With r2SCAN+rVV10, we obtain for the band of the C-H stretch of CH bonded to two C and Ru (5 modes per cell) at the reacting site before the step O-Ru(C5H5)* + HCOOH → O-Ru(O2CH)* + CpH (earlier: RuCp2 binds at O-H and loses Cp as CpH) on α-cristobalite SiO₂(101) with a single-silanol density of 4.9 nm⁻² (1.6 nm² cell) (remark: such values missed their lab check in r2SCAN+rVV10) a harmonic wavenumber of the band's lowest mode of 3195 cm-1 and a harmonic wavenumber of the band's highest mode of 3223 cm-1.